Computed values

Within PET-MAD-S 1.6+D3(BJ) (machine-learned potential), the (11-20) surface of InGaP2 (P3m1) (6.0 Å thin film) is found to have a specific surface energy of 0.85 J m⁻².

Within PBEsol, the (11-20) surface of Cd2SeTe (R3m) (8.9 Å thin film) is found to have a specific surface energy of 0.27 J m⁻².

A (111) film of CaF2 (approx. thickness 9 Å, Br instead of the outermost F) was studied in MS2, where its E_vac − E_VBM equals 7.77 eV.

The (001) surface of FeB-type TiSi (Pnma) (9.9 Å thin film) was studied in PBE, where its density of electronic states g(E) within roughly 0.2 eV on either side of the Fermi level equals 0.816 states/eV per atom.